{"formula": "CaNiIn2", "sg": "Cmcm", "case": "(001) surface, 7.5 Å film", "xc": "r2SCAN meta-GGA", "⟨dNN⟩ [Å]": 2.672, "distance between the top and bottom atomic planes of the slab [Å]": 6.545, "minimum atomic pair distance r_min [Å]": 2.610}
{"formula": "RuIr3", "sg": "P4/mmm", "case": "(110) surface, 7.6 Å film", "xc": "r2SCAN meta-GGA", "⟨dNN⟩ [Å]": 2.594, "distance between the top and bottom atomic planes of the slab [Å]": 5.592, "minimum atomic pair distance r_min [Å]": 2.563}
{"formula": "NbWPd₂Si₂", "sg": "P2₁/m, No. 11", "case": "(010)-oriented surface, 5.5 Å slab", "xc": "r2SCAN meta-GGA", "⟨dNN⟩ [Å]": 2.437, "distance between the top and bottom atomic planes of the slab [Å]": 4.074, "minimum atomic pair distance r_min [Å]": 2.336}
{"formula": "Pb₃Sn₂SeTe₄", "sg": "I4/mmm, No. 139", "case": "(001)-oriented surface, 15.8 Å slab", "xc": "HSE06 hybrid DFT", "⟨dNN⟩ [Å]": 3.085, "distance between the top and bottom atomic planes of the slab [Å]": 12.49, "minimum atomic pair distance r_min [Å]": 3.045}
{"formula": "IrCo₂Pt", "sg": "R3̄m, No. 166", "case": "(112̄0)-oriented surface, 13.2 Å slab", "xc": "r2SCAN meta-GGA", "⟨dNN⟩ [Å]": 2.549, "distance between the top and bottom atomic planes of the slab [Å]": 12.08, "minimum atomic pair distance r_min [Å]": 2.449}
{"formula": "Sr2PdGa3", "sg": "P-6m2", "case": "(11-20) surface, 8.7 Å film", "xc": "r2SCAN meta-GGA", "⟨dNN⟩ [Å]": 2.721, "distance between the top and bottom atomic planes of the slab [Å]": 6.669, "minimum atomic pair distance r_min [Å]": 2.413}
{"formula": "TaPtAl", "sg": "F4̄3m, No. 216", "case": "(110)-oriented surface, 10.6 Å slab", "xc": "r2SCAN meta-GGA", "⟨dNN⟩ [Å]": 2.548, "distance between the top and bottom atomic planes of the slab [Å]": 8.494, "minimum atomic pair distance r_min [Å]": 2.462}
{"formula": "ScSbSe", "case": "(110) film, ~11 Å thick, indexed on the ordered crystal's axes, outermost Sc replaced by Y", "xc": "DFT (PBEsol)", "⟨dNN⟩ [Å]": 2.743, "thickness t measured between outermost atomic centres [Å]": 8.377, "nearest-neighbor distance between a substituted site and the rest of the film [Å]": 2.675}
{"formula": "YAsO", "sg": "Imm2, No. 44", "case": "(100)-oriented surface, 9.8 Å slab", "xc": "r2SCAN meta-GGA", "⟨dNN⟩ [Å]": 2.319, "distance between the top and bottom atomic planes of the slab [Å]": 8.068, "minimum atomic pair distance r_min [Å]": 2.182}
{"formula": "Y₃Sn₇", "sg": "Cmmm, No. 65", "case": "(100)-oriented surface, 4.4 Å slab", "xc": "r2SCAN meta-GGA", "⟨dNN⟩ [Å]": 3.001, "distance between the top and bottom atomic planes of the slab [Å]": 2.725, "minimum atomic pair distance r_min [Å]": 2.883}
{"formula": "BaIr₂B₂", "sg": "I4/mmm, No. 139", "case": "(101)-oriented surface, 11.1 Å slab", "xc": "r2SCAN meta-GGA", "⟨dNN⟩ [Å]": 2.252, "distance between the top and bottom atomic planes of the slab [Å]": 9.881, "minimum atomic pair distance r_min [Å]": 1.985}
{"formula": "LaPdIn₂", "case": "(001) film, ~11 Å thick, outermost In replaced by Sn", "xc": "DFT (PBEsol)", "⟨dNN⟩ [Å]": 2.820, "thickness t measured between outermost atomic centres [Å]": 10.21, "nearest-neighbor distance between a substituted site and the rest of the film [Å]": 2.824}
{"formula": "Rb₂PdP₂", "sg": "Cmcm, No. 63", "case": "(100)-oriented surface, 9.7 Å slab", "xc": "r2SCAN meta-GGA", "⟨dNN⟩ [Å]": 2.689, "distance between the top and bottom atomic planes of the slab [Å]": 8.949, "minimum atomic pair distance r_min [Å]": 2.169}
{"formula": "La₂ZnVO₆", "sg": "R3̄, No. 148", "case": "(112̄0)-oriented surface, 8.4 Å slab", "xc": "HSE06 hybrid DFT", "⟨dNN⟩ [Å]": 1.973, "distance between the top and bottom atomic planes of the slab [Å]": 7.714, "minimum atomic pair distance r_min [Å]": 1.723}
{"formula": "Au₄Ag₃Sn₂", "sg": "C2/m, No. 12", "case": "(100)-oriented surface, 8.7 Å slab", "xc": "DFT (PBEsol)", "⟨dNN⟩ [Å]": 2.770, "distance between the top and bottom atomic planes of the slab [Å]": 7.189, "minimum atomic pair distance r_min [Å]": 2.723}
{"formula": "NiAgCu₄Al₂", "sg": "R3m, No. 160", "case": "(112̄0)-oriented surface, 10.3 Å slab", "xc": "r2SCAN meta-GGA", "⟨dNN⟩ [Å]": 2.468, "distance between the top and bottom atomic planes of the slab [Å]": 8.778, "minimum atomic pair distance r_min [Å]": 2.395}